{"formula": "In-Ga-Zn oxide (amorphous, 1:1:2 metal atomic ratio)", "case": "O atom (bonded to 2 In, 1 Ga and 1 Zn at 1.85 to 2.47 Å), defect-free quenched configuration #3", "xc": "HSE06 on r²SCAN geometries", "remark": "such values missed their lab check; a learned potential made the glass", "C_Q (e²qQ/h) of ¹⁷O [MHz]": 1.43}
{"formula": "wurtzite-structure GaN with 50% of its cation sites occupied by Sc", "case": "zero stress, one Ga24Sc24N48 special quasirandom structure (SQS)", "xc": "PBEsol", "unit-cell parameter a [Å]": 3.380, "unit-cell edge c [Å]": 5.091}
{"formula": "Ir", "sg": "Fm-3m", "case": "B migration by the interstitial mechanism, under 1 bar each of B2H6 and H2, as if the solution stayed dilute and no compound formed", "xc": "PBEsol + harmonic transition-state theory on rescaled r²SCAN geometries and vibrations", "remark": "the same calculation in r2SCAN missed its lab check on diffusivities; beyond the dilute limit, so only a formal value", "common logarithm of the permeability coefficient in atoms per metre per second at 800 °C": 12.1}
{"formula": "dried amorphous SiO2, with strained, exposed Si and 1.4 free OH per nm²", "case": "Br atom (bonded to Si of the surface; accepting an H bond from O) of reacted HfBr4 (split into Br3Hf (on O and Si) and Br (on Si)), coverage 0.69 per nm²", "xc": "r²SCAN ΔSCF on r²SCAN+rVV10 geometries", "remark": "its lab check passed, but had no case like this; one small patch, and a learned potential made the glass; the surface is metastable, as it has a lower form; other products may be lower", "Br 3d5/2 XPS binding energy referred to the vacuum level of the surface before adsorption and calibrated to a single measured peak [eV]": 75.88}
{"formula": "an isolated pair of neutral N and Pd atoms", "case": "lowest electronic state found, relative to the separate atoms", "xc": "scalar-relativistic ωB97M-V", "remark": "not checked against measurements", "interaction energy at a separation of 0.45 Å [eV]": 889.5, "interaction energy at a separation of 0.5 Å [eV]": 661.5, "interaction energy at a separation of 0.6 Å [eV]": 363.4, "interaction energy at a separation of 0.7 Å [eV]": 198.6, "interaction energy at a separation of 0.8 Å [eV]": 110.7, "interaction energy at a separation of 0.9 Å [eV]": 63.10}
{"formula": "clean (100)-oriented TiN surface", "case": "Cl atom (bonded to Si) of intact adsorbed Si2Cl6, adsorbed at a surface density of 0.86 × 10¹⁴ per cm²", "xc": "PBEsol ΔSCF on r²SCAN+rVV10 geometries", "remark": "its lab check passed, but had no case like this; partly dissociated, with a bond stretched by over 18%; a charge-transfer final state, so the main line may lie higher", "BE(Cl 2p3/2) relative to the Fermi edge with single-line experimental calibration [eV]": 199.46}
{"formula": "isolated K⁰–Au⁰ atom pair", "case": "lowest-lying state found, unrestricted orbitals", "xc": "scalar-relativistic r²SCAN", "net number of unpaired spins at a separation of 0.7 Å": 0.00, "net number of unpaired spins at a separation of 0.8 Å": 0.00, "net number of unpaired spins at a separation of 0.9 Å": 0.00, "net number of unpaired spins at a separation of 1 Å": 0.00, "net number of unpaired spins at a separation of 1.1 Å": 0.00, "net number of unpaired spins at a separation of 1.2 Å": 0.00}
{"formula": "CuAu-I ordered InGaAs2", "sg": "P-4m2", "case": "Ir on Ga's site, net spin 0 μB at charge +2 and 1 μB at charge +1", "xc": "HSE06", "(+2/+1) double donor level above the valence band [eV]": 0.04, "(+2/+1) double donor level below the conduction band [eV]": 0.59}
{"formula": "In-Ga-Zn oxide (amorphous, 4:2:3 metal atomic ratio)", "case": "O atom (bonded to 1 In, 1 Ga and 1 Zn; 3.65 Å from the defect) at an O vacancy (charge 0; the missing O was bonded to 2 In and 2 Zn; nearest metals In at 1.7 Å, In at 2.2 Å, Zn at 2.2 Å, Zn at 2.6 Å and In at 3.4 Å)", "xc": "r2SCAN", "remark": "such values missed their lab check; a learned potential made the glass", "C_Q (e²qQ/h) of ¹⁷O [MHz]": 4.01, "electric field gradient asymmetry parameter": 0.42}
{"formula": "Mo(110)/bcc-Ta(110) (coincidence interface, interfacial solute: O)", "case": "A = 0.63 nm² per solute, coincidence lattice of 9:8 surface meshes, azimuthal rotation 19.5°, Ta strained by 1.1% and 1.1%", "xc": "RPBE", "remark": "the same calculation in r2SCAN missed its lab check; an idealized interface, with no sites tried inside the Ta; an atom of the conductor has entered the other material", "Rice-Wang change in cleavage work per impurity atom (negative when embrittling), impurity left on the Ta side of the cleaved interface [eV]": -2.69}
{"formula": "breakdown of CH3CH(CH3)NCCH2 already adsorbed on Al/Ni-terminated NiAl(110) into CH3CH(CH3)N* and CH2C*", "xc": "RPBE//rev-vdW-DF2", "forward barrier Ea,fwd, referenced to the adsorbed reactant [eV]": 1.17, "TS energy vs. gas-phase reactant [eV]": 0.78}
{"formula": "model native CuO_x surface (Cu2O(100), 5.6 bridge-bonded OH per nm²) relative to an amorphous SiO2 surface (4.1 OH per nm²)", "case": "initial uptake of bis(acetylacetonato)dicarbonylruthenium with no inhibitor, at 10 Pa precursor", "xc": "transition-state theory on optB88-vdW//r²SCAN+rVV10 (no better than guessing on published processes)", "remark": "r2SCAN+rVV10 missed its lab check on sticking probabilities; first steps on ideal surfaces, not a film's selectivity; one patch of a glass that a learned potential made; the slab has a lower form; this approach missed its lab check on selectivity; uptake on SiO2 is rough; uptake on oxidised Cu is rough", "decimal log of the ratio of uptake rates on oxidized Cu and on SiO2 at 250 °C": 1.2, "decimal log of the ratio of uptake rates on oxidized Cu and on SiO2 at 350 °C": 0.4}
{"formula": "reaction (EtCp)* → cyclo[C(CHCH3)CHCHCHCH]* + H* on Si-terminated IrSi(011) (axes b < a < c)", "xc": "rev-vdW-DF2", "remark": "this method missed its lab check", "forward barrier Ea,fwd, referenced to the adsorbed reactant [eV]": 0.35}
{"formula": "SiOCN glass (H atomic fraction 11%, model stoichiometry Si40O40N18C10H14)", "case": "reaction Si-O + NH3 → Si-NH2 + H-O of one molecule with one Si-O bond, at one 1.68 Å bond picked for a low transition state, with the attacked Si bonded to 2 O, 1 N and 1 C, and the leaving O to 2 Si at an angle of 153° to the bond", "xc": "PBE0-D3(BJ) on r²SCAN+rVV10 geometries", "remark": "the glass is a bond-switching model", "theoretical band gap Eg at Γ of the pristine host (no molecule present) [eV]": 6.46, "theoretical Γ-point band gap of the supercell in the pre-reaction complex [eV]": 6.44, "theoretical zone-centre energy gap of the cell at the product geometry [eV]": 6.47}
{"formula": "Mo replacing a host Nb atom at the 180° domain wall lying in the (11-20) plane of ferroelectric LiNbO3 (R3c)", "case": "Y wall, defect charged +1, at (0, 0, 0) of the rhombohedral cell of the unpolarized parent, 82 Å² of wall for each defect", "xc": "LDA on r²SCAN+rVV10 geometries", "remark": "not checked against measurements; uncorrected for its images' field, which can attract the wall", "binding energy between defect and domain wall, Eb > 0 for attraction [eV]": -0.025, "magnitude of the defect energy difference between the two domains [eV]": 0.002}
{"formula": "wurtzite gallium(III) nitride", "sg": "P63mc", "case": "Ni at the Ga position (NiGa), neutral charge state, spin magnetic moment 3 μB", "xc": "r2SCAN", "Ni-N bond length (4 nearest N atoms) [Å]": 1.95, "stretching force constant between nickel and each of its 4 nearest nitrogen atoms [eV/Å²]": 6.4}